DFT results

ZrLi4O4 (Cmcm, orthorhombic) was studied in G0W0 with the Bethe-Salpeter equation (from r2SCAN), where its lowest zero-momentum exciton energy E_X (G0W0/BSE) equals 6.16 eV and its calculated exciton binding energy E_b accounted for in the optical band gap equals 1.22 eV.